Computed values

## α-cristobalite SiO2(101) with 4.9 single silanols per nm², band of the O-H stretch of weakly hydrogen-bonded OH bonded to Si (the lower in wavenumber of 2 such; one mode per cell) at the reacting site before the step In-O-H* + HfCl4 → In-O-HfCl3* + HCl (earlier: InMe3 binds at O-H and loses Me as CH4, then H2O replaces the grafted group's Me with OH, releasing CH4 (twice)), 1.6 nm² cell
r²SCAN+rVV10 results
remark: such values missed their lab check in r2SCAN+rVV10; rough for a hydrogen-bonded group
anharmonicity-corrected wavenumber (Morse model): 3519 cm⁻¹

## β-Si3N4(0001) with 6.0 NH2 and 6.0 NH per nm², band of the symmetric N-H stretch of hydrogen-bonded NH2 bonded to Si (one mode per cell) at the reacting site after the step N-H* + Si(nPr)(OMe)3 → N-Si(nPr)(OMe)2* + MeOH, 1.5 nm² cell
r²SCAN+rVV10 results
remark: such values missed their lab check in r2SCAN+rVV10; the product may have lower forms; rough for a hydrogen-bonded group
anharmonicity-corrected wavenumber (Morse model): 3309 cm⁻¹